Cs$_{2}$MoOCl$_{5}$ (I4mm) / MGGAC / calculated band gap 1.80 eV
InCr4NiSe8 (F-43m), +2.25% uniaxial strain along [001] / DFT-PBEsol (remark: doubtful) / volume 20.3 Å³ per atom
chalcopyrite ZnGeAs2 (I-42d), +2.4% uniaxial strain along [100] / DFT (r2SCAN) / energy relative to the unstrained cell 3.283 meV/atom / uniaxial stress, positive in tension 1.963 GPa
dihafnium sulfide (Hf$_{2}$S) (P6$_{3}$/mmc), +2.25% shear strain between [0001] and [11-20] / BLYP (remark: doubtful) / density of states within about 0.2 eV of the Fermi level 0.465 states/eV per atom
Sr$_{2}$Au$_{10}$AlGa (P-4m2) / MVS / calculated band gap 0.00 eV
Nb$_{2}$V$_{2}$PdIn (Cmm2), -0.8% uniaxial strain along [010] / DFT (r2SCAN) / volume 16.3 Å³ per atom
CsRbAgSb (P2$_{1}$/m) / DFT (r2SCAN) / volume 40.2 Å³ per atom
nickel thiophosphate (NiPS$_{3}$) (C2/m), +3% uniaxial strain along [100], other dimensions held / DFT (LDA) / magnetic moment 0.00 μB per atom
SrCaAg$_{4}$Ge$_{2}$S$_{8}$ (P222) / PET-OMAD-S (machine-learned potential) / volume 21.3 Å³ per atom
AgCuAl$_{2}$Te$_{4}$ (I-4) / mBEEF / volume 28.7 Å³ per atom
Sr$_{2}$YFe$_{3}$O$_{9}$ (P-3m1) / DFT-PBEsol / formation energy -2.23 eV per atom
AgAlGeO4 (I-4), I-4 order with 100% unlike pairs / HSE12s / calculated band gap 3.91 eV
B8 barium monoxide, -2.4% biaxial strain in the (11-20) plane / rigid-ion Morse (force field) / volume 20.4 Å³ per atom
GeC2P4 (Pn-3m) / LAK / density of states within about 0.4 eV of the Fermi level 0.906 states/eV per atom
V$_{4}$Al$_{23}$ (P6$_{3}$/mmc) / hybrid DFT (HSE06) / calculated band gap 0.00 eV
C14H16Cl2N2O6 (P-1), at 8 GPa / r2SCAN+D3(BJ) (remark: doubtful) / electron effective mass 3.93 electron masses
Ta2NbW8 (C2/m) / DFT-PBEsol / formation energy -0.08 eV per atom
Co6HfZrTiSi6 (Fmm2) / hybrid DFT (HSE06) / volume 12.8 Å³ per atom
WZn6 (Fm-3m) / HSEsol / density of states within about 0.2 eV of the Fermi level 0.301 states/eV per atom
Mg$_{3}$Cd$_{2}$ZnSe$_{6}$ (P3m1) / SG4 / electron effective mass 0.13 electron masses
Cs$_{4}$AuH$_{3}$ (Fmmm), Fmm2 order / hybrid DFT (HSE06) / calculated band gap 2.58 eV
FeCo$_{5}$Al$_{4}$ (P4/mmm), at 5 GPa / PBEsol+DMFT / largest lasting moment of a d shell in the paramagnet 2.483 μB / largest instantaneous moment of a d shell 2.719 μB
HfZrS2Se2 (C2/m) / rev-vdW-DF2 / volume 23.7 Å³ per atom
NbVMo$_{4}$ (P2$_{1}$/m), +2.4% biaxial strain in the (001) plane / PET-OMAD-S (machine-learned potential) / energy relative to the unstrained cell 16.27 meV/atom / mean in-plane stress, positive in tension 7.170 GPa
WTa$_{2}$Al$_{8}$ (C2/m) / OFR2 / calculated band gap 0.00 eV
Co3Pt3Cu (Cm) / HISS / magnetic moment 1.03 μB per atom
V$_{2}$Sn$_{3}$S$_{10}$ (C2/m) / r2SCAN+D3(BJ) / calculated band gap 0.00 eV
NbSnPtTe$_{6}$ (R3) / r2SCAN+SOC / calculated band gap 0.00 eV
In$_{3}$GaAl$_{3}$N$_{7}$ (R3m) / DFT (r2SCAN) / volume 12.7 Å³ per atom
stannite Cu$_{2}$HgGeS$_{4}$, -2% uniaxial strain along [100] / PBEsol+SOC (remark: doubtful: the gap is so narrow that the bands may be crossed or inverted) / calculated band gap 0.03 eV; vs lab value: unstrained Cu2HgGeS4 (high-temperature orthorhombic, Pmn21): band gap 1.6 eV
perovskite KNiF3 (Pm-3m), +0.75% biaxial strain in the (001) plane / DFT (r2SCAN) / magnetic moment 0.00 μB per atom
Fe2AgGa3 (P4/mmm), spins alternating (110) planes / DFT-PBEsol / density of states within about 0.4 eV of the Fermi level 0.770 states/eV per atom / largest spin moment on one atom 0.972 μB / energy relative to the ferromagnetic start -5.58 meV per Fe atom